Simulation summary

amorphous Al2O3 with 7.2 F atoms/nm², surface F atom (bonded to 2 Al; 0.1 Å above the adsorbate-free surface's top heavy atom) beside intact adsorbed BCl3, surface coverage 0.90 nm⁻²
functional: r2SCAN ΔSCF on r2SCAN+rVV10 geometries
remark: its lab check passed, but had no case like this; one small patch, and a learned potential made the glass; the surface is metastable, as it has a lower form; partly dissociated, with a bond stretched by over 18%; at best metastable, as a reacted form is lower; a bond of the surface opens
F 1s binding energy (referenced to the vacuum level of the adsorbate-free surface, calibrated to one measured line): 692.63 eV

surface-hydroxylated m-HfO2(-111) (2.3 OH_t and 2.3 OH_br per nm²), F atom (bonded to Hf of the surface) of reacted CF2 (split into CHF (with H from the slab, on O) and F (on Hf)), surface coverage 0.76 nm⁻²
functional: PBEsol ΔSCF on r2SCAN+rVV10 geometries
remark: its lab check passed, but had no case like this; other products may be lower
F 1s binding energy (referenced to the vacuum level of the adsorbate-free surface, calibrated to one measured line): 689.34 eV